DFT results

Compound	Space group	Theory	Elastic constant C11 [GPa]	Elastic constant C12 [GPa]	Elastic constant C13 [GPa]	Elastic constant C22 [GPa]	Elastic constant C23 [GPa]	Elastic constant C33 [GPa]
monoclinic AlPSe	No. 12	r2SCAN+rVV10	20.1	8.8	13.0	119	18.2	43.2
orthorhombic Au3Rh3Sc2	No. 47	DFT (r2SCAN)	244	131	144	243	142	242